Simulation summary

- ordered In0.8Al0.2P (R3m), lattice parameters set to In4AlAs5 values: r²SCAN mean distance to the nearest neighbour 2.577 Å, mean distance from the P site to its 4 nearest neighbours 2.609 Å
- V2Ag4GaSi (R-3m), lattice parameters set to Mn2Ag4GaSi values: PBE mean distance to the nearest neighbour 2.762 Å, mean distance from the V site to its 8 nearest neighbours 2.773 Å
- ordered Ga0.5Al0.5P (Pmn21), lattice parameters set to GaAlAs2 values: PBE mean distance to the nearest neighbour 2.481 Å, mean distance from the P site to its 4 nearest neighbours 2.486 Å
- Rb2Pd3Te4 (Fddd), on the lattice of Rb2Pd3Se4: PBEsol mean distance to the nearest neighbour 2.815 Å, mean distance from the Te site to its 3 nearest neighbours 2.604 Å
- Bi2ZrWO8 (C2), (010) in-plane biaxial strain of +2.4%, no out-of-plane cell relaxation: PBEsol mean distance to the nearest neighbour 2.019 Å, shortest distance from Zr to its first shell of neighbours 2.028 Å, longest distance from Zr to its first shell of neighbours 2.290 Å
- Ca2PbSnO6 (Pmm2), lattice parameters set to Ca2TiSnO6 values: PBE mean distance to the nearest neighbour 2.069 Å, mean distance from the Pb site to its 5 nearest neighbours 2.051 Å
- MgLa2ZrO6 (P21/c), +1.5% strain along the [100] axis, no transverse cell relaxation: PBEsol mean distance to the nearest neighbour 2.154 Å, shortest distance from Zr to its first shell of neighbours 2.090 Å, longest distance from Zr to its first shell of neighbours 2.103 Å
- ordered MnS0.5Se0.5 (R-3m), (11-20) in-plane biaxial strain of +3.6%, no out-of-plane cell relaxation: PBEsol (remark: not the ground state) mean distance to the nearest neighbour 2.550 Å, shortest distance from Mn to its first shell of neighbours 2.517 Å, longest distance from Mn to its first shell of neighbours 2.692 Å